crystal & space group & system & functional & remark & result & expt. \\
\hline
BrCIN2Sr2 & No. 8 & - & DFT-HSE06 & - & calculated band gap Eg 5.1 eV & - \\
C5Nb2Si2Ti & No. 160 & on the lattice of HfNb2Si2C5 & DFT-PBEsol & without LO-TO splitting & ω_max(Γ) 708 cm⁻¹ & - \\
tetragonal indium monotelluride & No. 140 & - & optB86b-vdW & doubtful: it includes the strain energy of another functional's geometry & enthalpy of formation -0.3 eV per atom & formation enthalpy -17.2 kcal/mol (298 K) \\
CdY2O4 (cadmium yttrium oxide) & No. 63 & - & HLE17 & - & average electron effective mass 0.50 m0 & - \\
BeZnCd2SeTe3 & Amm2 & - & PBEsol+D3(BJ) & - & average electron effective mass 0.09 m0 & - \\
LaNaSSe & No. 160 & - & PET-OMat-S (machine-learned potential) & without LO-TO splitting & ω_max(Γ) 214 cm⁻¹ & - \\
ClGaS & No. 11 & - & DFT (LDA) & - & mean atomic volume 22 Å^3/atom & - \\
CdMgSTe & No. 25 & - & TPSS & - & calculated lowest direct bandgap 1.210 eV & - \\
YNbSi (yttrium niobium silicide) & No. 129 & - & DFT-PBEsol & - & directionally averaged bare plasma frequency 3.558 eV; free-carrier plasma energy in the ab plane 3.525 eV; free-carrier plasma energy in the c direction 3.623 eV; direction-averaged resistivity scaling figure of merit (ρ0λ) 12.90 10⁻¹⁶ Ω m²; resistivity–mean free path product in the basal plane 12.93 10⁻¹⁶ Ω m²; c-axis resistivity scaling figure of merit (ρ0λ) 12.84 10⁻¹⁶ Ω m² & - \\
VCo3Al2 & P4/mmm & on the lattice of ZrCo3Al2 & r²SCAN+rVV10 & - & electronic DOS in a window of about ±0.2 eV centered on the Fermi energy 0.567 states/eV per atom; spin polarization P close to the Fermi level 61.61 %; maximum site-projected spin moment 1.239 μ_B & - \\
Sc2InYN4 & Cm & - & PET-OMat-S (machine-learned potential) & - & mean atomic volume 13 Å^3/atom & - \\
Nb4Rh4Ga2BiSb & I-4 & - & r²SCAN+rVV10 & - & hole effective mass (harmonic mean over directions) 0.444 m0 & - \\